Q: What does the study of doping limits (r2SCAN+rVV10, against HSE06's band edges) give for GeSi₇ (R-3m)?
A: The n-type doping limit below the conduction-band bottom is -1.13 eV and the p-type doping limit above the valence-band top is -1.42 eV.

Task: estimate the the study of doping limits (r2SCAN, against HSE06's band edges) result for LiCuP₂N₄ (P222₁).
Answer: n-type doping limit below the conduction-band bottom 2.30 eV and p-type doping limit above the valence-band top -1.40 eV

Task: estimate the the study of doping limits (r2SCAN+rVV10, against HSE06's band edges) result for InAsS3 (Cmc21).
Answer: n-type doping limit below the conduction-band bottom 0.52 eV and p-type doping limit above the valence-band top 0.15 eV

Q: What does the study of doping limits (r2SCAN+rVV10, against HSE06's band edges) give for Cs2NaAs (Cmcm)?
A: The n-type doping limit below the conduction-band bottom is -0.75 eV.